r2SCAN gives Sr2Rh2Sn intermetallic (space group C2/c) a bare Drude plasma energy of 2.49 eV, a lowest unscreened intraband plasma energy over electric-field directions of 1.71 eV, an energy of the lowest plasmon mode of 11.25 eV, a localised surface plasmon Q factor (−ε1/ε2) for 633 nm light of 0.14, a solar energy absorption of an opaque layer of 47 % and a luminous transmittance of a 10 nm thick film of 29 %.
r2SCAN predicts that Au3Zn8 (space group C2/m) has a bare Drude plasma energy of 7.08 eV, a lowest unscreened intraband plasma energy over electric-field directions of 6.08 eV, an energy of the lowest plasmon mode of 11.66 eV, a localised surface plasmon Q factor (−ε1/ε2) for 633 nm light of 1.0, a solar energy absorption of an opaque layer of 22 % and a luminous transmittance of a 10 nm thick film of 17 %.
r2SCAN predicts that YPd6Zn6 intermetallic (space group Immm) has a bare Drude plasma energy of 4.84 eV, a lowest unscreened intraband plasma energy over electric-field directions of 4.49 eV, a localised surface plasmon Q factor (−ε1/ε2) for 633 nm light of 0.61, a solar energy absorption of an opaque layer of 33 %, a luminous transmittance of a 10 nm thick film of 30 % and a spectral width of the hyperbolic regime of 0.00 eV.
r2SCAN predicts that Ti2MoNi (space group Fm-3m) has a bare Drude plasma energy of 3.57 eV, an energy of the lowest plasmon mode of 10.60 eV, a localised surface plasmon Q factor (−ε1/ε2) for 633 nm light of 0.01, a solar energy absorption of an opaque layer of 36 %, a luminous transmittance of a 10 nm thick film of 17 % and an average interband contribution to Im(ε) in the 800–2500 nm range of 62.